{"formula": "Sb₂Sc₃Te", "sg": "Immm, no. 71", "xc": "r2SCAN+rVV10", "shear modulus [GPa]": 44, "modulus of elasticity in tension [GPa]": 109}
{"formula": "As₁₆Be₈Sn₇V", "sg": "I-4, no. 82", "xc": "r2SCAN", "shear modulus [GPa]": 42, "modulus of elasticity in tension [GPa]": 105}
{"formula": "Ba₃O₇Sr₄", "sg": "Immm, no. 71", "xc": "r2SCAN+rVV10", "shear modulus [GPa]": 47, "modulus of elasticity in tension [GPa]": 120}
{"formula": "C₂V₃", "sg": "Cmcm, no. 63", "xc": "r2SCAN", "shear modulus [GPa]": 173, "modulus of elasticity in tension [GPa]": 432}
{"formula": "CaO₄Sc₂", "sg": "Cmcm, no. 63", "xc": "r2SCAN", "shear modulus [GPa]": 90, "modulus of elasticity in tension [GPa]": 228}
{"formula": "orthorhombic YF3", "sg": "Pnma", "xc": "r2SCAN", "shear modulus [GPa]": 56, "modulus of elasticity in tension [GPa]": 145}
{"formula": "Al₂Cu₃Sc", "sg": "P-3m1, no. 164", "xc": "r2SCAN", "shear modulus [GPa]": 53, "modulus of elasticity in tension [GPa]": 137}
{"formula": "AlNbPd₆", "sg": "P4/mmm, no. 123", "xc": "r2SCAN", "shear modulus [GPa]": 88, "modulus of elasticity in tension [GPa]": 230}
{"formula": "scheelite-type CrO₄Sr", "xc": "r2SCAN+U", "shear modulus [GPa]": 32, "modulus of elasticity in tension [GPa]": 85}
{"formula": "Zr5Sb3S", "sg": "P63/mcm", "xc": "r2SCAN", "shear modulus [GPa]": 58, "modulus of elasticity in tension [GPa]": 150}
{"formula": "Cu₂S₂SnTe", "sg": "Imm2, no. 44", "xc": "r2SCAN", "shear modulus [GPa]": 27, "modulus of elasticity in tension [GPa]": 71}
{"formula": "Zr6FeAl2", "sg": "P-62m", "xc": "r2SCAN", "shear modulus [GPa]": 52, "modulus of elasticity in tension [GPa]": 134}
{"formula": "Ga₂Mn", "sg": "P4/mmm, no. 123", "xc": "r2SCAN+rVV10", "shear modulus [GPa]": 61, "modulus of elasticity in tension [GPa]": 153}
{"formula": "N₃ZnZr₄", "sg": "P6₃/mmc, no. 194", "xc": "r2SCAN", "shear modulus [GPa]": 98, "modulus of elasticity in tension [GPa]": 250}
{"formula": "BiSc₆Se₄", "sg": "Cmcm, no. 63", "xc": "r2SCAN+rVV10", "shear modulus [GPa]": 35, "modulus of elasticity in tension [GPa]": 91}
{"formula": "Cu₂ScSi₂", "sg": "I4/mmm, no. 139", "xc": "r2SCAN", "shear modulus [GPa]": 74, "modulus of elasticity in tension [GPa]": 188}
{"formula": "HgRh₂Th₂", "sg": "P4/mbm, no. 127", "xc": "r2SCAN", "shear modulus [GPa]": 34, "modulus of elasticity in tension [GPa]": 94}
{"formula": "LiBiBr4", "sg": "C2/m", "xc": "r2SCAN+D4", "shear modulus [GPa]": 8, "modulus of elasticity in tension [GPa]": 19}
{"formula": "TiTaC2", "sg": "R-3m", "xc": "r2SCAN", "shear modulus [GPa]": 223, "modulus of elasticity in tension [GPa]": 536}
{"formula": "BHf₄N₂", "sg": "Cmcm, no. 63", "xc": "r2SCAN+rVV10", "shear modulus [GPa]": 133, "modulus of elasticity in tension [GPa]": 332}
{"formula": "BiIn2Te3", "sg": "P-3m1", "xc": "r2SCAN+rVV10", "shear modulus [GPa]": 18, "modulus of elasticity in tension [GPa]": 47}
{"formula": "perovskite-type BGdRh₃", "xc": "r2SCAN", "shear modulus [GPa]": 89, "modulus of elasticity in tension [GPa]": 231}
{"formula": "spinel CdFe2O4", "sg": "Fd-3m", "xc": "r2SCAN+U+rVV10", "shear modulus [GPa]": 50, "modulus of elasticity in tension [GPa]": 136}
{"formula": "Li2MgIn", "sg": "Fm-3m", "xc": "r2SCAN", "shear modulus [GPa]": 25, "modulus of elasticity in tension [GPa]": 59}
{"formula": "full-Heusler Ni₂SnTi", "xc": "r2SCAN+rVV10", "shear modulus [GPa]": 49, "modulus of elasticity in tension [GPa]": 134}
{"formula": "ZnInON", "sg": "Pca21", "xc": "r2SCAN", "shear modulus [GPa]": 47, "modulus of elasticity in tension [GPa]": 127}
{"formula": "ordered AuCd₀.₅Zn₀.₅", "sg": "P4/mmm, no. 123", "xc": "r2SCAN", "shear modulus [GPa]": 26, "modulus of elasticity in tension [GPa]": 74}
{"formula": "Cs3(O2)2", "sg": "Fdd2", "xc": "r2SCAN", "shear modulus [GPa]": 7, "modulus of elasticity in tension [GPa]": 19}
{"formula": "Er₃PdSn₃", "sg": "C2/m, no. 12", "xc": "r2SCAN", "shear modulus [GPa]": 39, "modulus of elasticity in tension [GPa]": 102}
{"formula": "As₂CaPd₅", "sg": "Immm, no. 71", "xc": "r2SCAN", "shear modulus [GPa]": 32, "modulus of elasticity in tension [GPa]": 89}
{"formula": "Ag₂C₄N₄S₄Zn", "sg": "C2/c, no. 15", "xc": "r2SCAN+rVV10", "shear modulus [GPa]": 8, "modulus of elasticity in tension [GPa]": 20}
{"formula": "SbSe₆Te₂", "sg": "C2/m, no. 12", "xc": "r2SCAN+rVV10", "shear modulus [GPa]": 14, "modulus of elasticity in tension [GPa]": 37}